Simulation summary

In the lab, Cu2MgSiSe4 (Pmn21) shows a density of 4.676 g/cm³ (orthorhombic, single crystal, calculated from X-ray cell). wurtz-stannite Cu₂MgSiSe₄ was studied in DFT (PBE), where its density equals 4.55 g/cm³, its energy above competing phases equals 10 meV/atom and its cohesive energy equals 3.48 eV/atom.